Relaxed structures from a DFT study of the aqueous cleavage of the Al-P bond of AlCl2(H2O)-PH2 (a cluster model of AlP) by HF; 3 further explicit waters

They can include metastable forms and fragments. Learned potentials proposed many of the starting structures.

The reactants' complex (1 Al, 2 Cl, 1 F, 11 H, 4 O and 1 P atoms, singlet), relaxed in B3LYP-D4 in a continuum of water:
20
pbc="F F F"
O -0.801 1.024 0.685
Al 0.083 2.066 -0.539
Cl 1.4 3.305 0.662
Cl -1.492 3.256 -1.442
P 1.311 0.676 -1.98
F -0.787 -2.852 -0.439
O 1.341 -1.908 0.165
O -2.463 -0.722 -0.199
O 0.756 -0.322 2.346
H -0.245 0.544 1.37
H -1.486 0.346 0.33
H 0.327 0.534 -2.994
H 2.056 1.688 -2.64
H 0.131 -2.454 -0.182
H 1.201 -1.373 0.985
H 1.573 -1.251 -0.527
H -2.797 -0.47 -1.075
H -1.922 -1.53 -0.349
H 1.481 0.204 2.723
H 0.333 -0.76 3.103

The products' complex (1 Al, 2 Cl, 1 F, 11 H, 4 O and 1 P atoms, singlet), relaxed in B3LYP-D4 in a continuum of water:
20
pbc="F F F"
O 0.765 0.147 0.291
Al -0.757 -0.371 1.089
Cl -1.727 1.369 1.889
Cl -2.018 -1.427 -0.295
P -2.604 2.594 -1.552
F -0.271 -1.423 2.337
O 2.72 -1.478 0.097
O 1.756 -3.257 1.904
O 0.695 1.85 -1.64
H 1.575 -0.486 0.205
H 0.757 0.806 -0.489
H -3.364 3.127 -2.625
H -3.515 1.56 -1.228
H 3.55 -1.103 0.433
H 2.47 -2.193 0.74
H 0.971 -2.718 2.127
H 1.4 -4.069 1.509
H -3.07 3.513 -0.578
H -0.25 2.109 -1.72
H 0.918 1.447 -2.495

An intermediate (1 Al, 2 Cl, 1 F, 11 H, 4 O and 1 P atoms, singlet), relaxed in B3LYP-D4 in a continuum of water:
20
pbc="F F F"
O 0.737 -0.084 -1.235
Al -0.075 -0.914 0.343
Cl -0.748 -1.684 2.378
Cl -0.127 -2.9 -0.766
P 2.304 -1.465 1.098
F 0.379 2.373 -0.861
O -1.847 -0.448 -0.232
O -2.147 1.895 -1.288
O 0.143 0.854 1.096
H 0.499 -0.457 -2.099
H 0.652 0.926 -1.283
H 2.483 -2.769 1.6
H 3.37 -1.41 0.176
H -1.216 2.227 -1.163
H 2.862 -0.718 2.156
H -2.011 0.47 -0.649
H -2.708 2.475 -0.75
H -2.318 -1.105 -0.769
H 0.215 1.62 0.428
H -0.448 1.114 1.821

An intermediate (1 Al, 2 Cl, 1 F, 11 H, 4 O and 1 P atoms, singlet), relaxed in B3LYP-D4 in a continuum of water:
20
pbc="F F F"
O -0.626 -0.138 -1.183
Al 0.531 -1.098 0.104
Cl 2.2 -1.871 1.464
Cl 0.069 -3.04 -1.01
P 2.403 -0.77 -1.662
F -0.766 -1.238 1.287
O -2.564 0.584 2.083
O -1.299 2.022 0.204
O 0.982 0.741 0.683
H -1.044 0.704 -0.855
H -1.321 -0.676 -1.596
H 3.241 -1.885 -1.859
H 2.062 -0.496 -3.005
H -3.457 0.269 1.875
H 3.385 0.227 -1.47
H -1.912 1.671 0.903
H 0.247 1.412 0.643
H -1.564 2.932 0
H -1.963 -0.157 1.834
H 1.396 0.807 1.559
